Computed values

DFT (r2SCAN) run on ZrTi₂O (Cmmm), (001) surface finished: WF = 3.68 eV
DFT (r2SCAN) run on Fe₃Co₂ (R3̄m) finished: lowest E_f (antisite pair) = 0.11 eV
PET-MAD, by classical dynamics at 300 K run on CaNi₃ZnAl (P6̄2m), temperature: 800 finished: linear thermal expansion coefficient at 300 K from molecular dynamics with a universal interatomic potential = 14.5 ppm/K
DFT (r2SCAN) run on Ca3MgTe4 (R-3m), (01-15) surface finished: surface energy per unit area = 0.41 J/m²